## GeAt4O12 in No. 2, W incorporated on the At sublattice (W_At), site 2i at 0.49 0.78 0.73
HSE results
(1+/1-) charge transition level above the VBM: 2.10 eV
(1+/1-) charge transition level below the CBM: 1.21 eV

## CuAlTeS in No. 9, H interstitial (H_i)
HSE results
(1+/1-) charge transition level above the VBM: 0.86 eV
(1+/1-) charge transition level below the CBM: 1.62 eV

## Mg2AsN3 in No. 36, As-on-N antisite (As_N), site 8b at 0.15 0.19 0.41
DD-RSH-CAM results
remark: further charges may be stable
(4+/2+) charge transition level above the VBM: 0.70 eV
(4+/2+) charge transition level below the CBM: 4.25 eV
(2+/1+) charge transition level above the VBM: 0.81 eV
(2+/1+) charge transition level below the CBM: 4.15 eV
(1+/0) charge transition level above the VBM: 1.55 eV
(1+/0) charge transition level below the CBM: 3.41 eV

## ordered AlSb0.25As0.75 in No. 215, Mn incorporated on the Al sublattice (Mn_Al)
HSE results
(0/1-) charge transition level above the VBM: 0.44 eV
(0/1-) charge transition level below the CBM: 0.92 eV